Within r2SCAN+rVV10, a surface Si atom (bonded to 4 Co and 2 Si, and to N of the adsorbate; 1.3 Å below the adsorbate-free surface's top heavy atom) beside reacted NF3 (split into N (on Co and Si) and 3 × F (on Si)) on adsorbate-free (111) surface of CoSi2 with Si/Co/Si as its top three atomic layers (adsorbed at an areal density of 0.91/nm²) (remark: other products may be lower) is found to have a minimum Si–Co bond length of 2.17 angstrom, a longest Si–Co bond length of 2.31 angstrom, a Si-Si bond distance of 2.54 angstrom and a Si–N bond length to the adsorbate of 1.78 angstrom.